First-principles data

initially bare 4H-SiC(11-20), after adsorbing 3.7 O per nm², removal of one surface atom as Si(g), 1.07 nm² cell
functional: rev-vdW-DF2//r2SCAN+rVV10
remark: not checked against measurements; a lower structure may exist; a rebuilt layer, which a real surface needn't reach; an upper bound
removal energy (at the easiest site found, with any ligands taken from the surface): 8.00 eV

Si–Si bond cleavage by water in the Si cluster model Si(OH)3-SiH(SiH3)2 in the aqueous phase, 3 further explicit waters, in pure water, an alternative to the lowest path found, associative path
functional: ωB97M-V/C-PCM//B3LYP-D4
remark: this method missed its lab check
Gibbs energy barrier at 25 °C (largest rise from the reactants or any minimum reached first): 100.6 kJ/mol

ordered In0.25Al0.75P in P-43m, cobalt interstitial, an ordered alloy, with the pure elements as reservoirs
functional: rev-vdW-DF2 with HSE06 band edges
remark: a lower state may be missing; not checked against measurements
formation energy with Fermi level in mid gap: 1.90 eV
most stable charge with Fermi level in mid gap: 0.00 e

amorphous In-Zn oxide (In:Zn = 1:1), O atom (bonded to 3 In and 1 Zn; 3.11 Å from the defect) at interstitial H (charge -1; as H on metal; nearest metals In at 1.9 Å, In at 2.0 Å, In at 2.6 Å, In at 3.2 Å and In at 3.5 Å)
functional: HSE06 on r2SCAN geometries
remark: such values missed their lab check; a learned potential made the glass; usually not the lowest form at this charge
quadrupole coupling C_Q of ¹⁷O: -3.05 MHz